Simulation summary

the gas-phase dissociative electron attachment e⁻ + NH2 → NH + H⁻ was studied in PBE0-D3(BJ)//ωB97X-D3(BJ) (remark: not checked against measurements), where its thermochemical threshold energy at 0 K equals 3.32 eV.
the interface between N-terminated rocksalt TaN(111) and fcc Al(111) (listed from the bottom up, matched at 13:16 surface cells, strained by up to 0.4%, each crystal's close-packed rows turned from the last one's by 14°) was studied in r2SCAN (remark: an idealized interface), where its interlayer spacing (between the lower TaN and the upper Al) equals 1.85 Å, its shortest N-Al distance (between the lower TaN and the upper Al) equals 1.86 Å and its shortest Ta-Al distance (between the lower TaN and the upper Al) equals 3.34 Å.